DFT results

| crystal | symmetry | system | theory | remark | result |
|---|---|---|---|---|---|
| tetragonal Ni<sub>4</sub>BPb | #123 | - | hybrid DFT (HSE06) | - | lowest Γ-point phonon frequency excluding acoustic modes (imaginary reported as negative) 62.23 1/cm |
| monoclinic TiAu<sub>2</sub>Sr<sub>2</sub>Se<sub>5</sub> | #12 | - | DFT (PBEsol) | - | DOS near E<sub>F</sub> (about ±0.2 eV) 0.222 states/eV per atom |
| triclinic PN<sub>2</sub>Br<sub>5</sub> | #1 | - | r²SCAN+D3(BJ) | doubtful | conduction-band effective mass 1.45 mₑ |
| cubic Laves phase YCo2 | Fd-3m | -1.6% biaxial strain in the (111) plane | mBEEF | - | DOS near E<sub>F</sub> (about ±0.2 eV) 0.740 states/eV per atom; DOS spin polarization near E<sub>F</sub> -46.40 %; highest spin magnetic moment among all atomic sites 1.215 μB |
| Ba2Sc2O5 | C2/m | on the lattice of Sr2Sc2O5 | DFT (LDA) | - | conduction-band effective mass 0.73 mₑ |
| rhombohedral NiCd<sub>6</sub> | #148 | - | DFT (PBEsol) | - | density 9.411 g/cm³; mean nearest-neighbour distance 2.829 angstrom; unit-cell parameter a 7.835 angstrom; c 7.300 angstrom; mean distance between the nickel site and the 12 closest atoms 2.929 angstrom |
| tetragonal CdKRbO<sub>2</sub> | #107 | - | DFT (r2SCAN) | - | hole effective mass (harmonic mean over directions) 2.116 mₑ; median optical transition energy 5.926 eV |
| tetragonal Co<sub>5</sub>USi<sub>3</sub> | #123 | +2.25% (001) biaxial strain, out-of-plane dimension fixed | PBEsol+SOC | doubtful: a control may not isolate what it is meant to, or may not be quite as described | DOS near E<sub>F</sub> (about ±0.2 eV) 1.502 states/eV per atom; highest spin magnetic moment among all atomic sites 1.260 μB |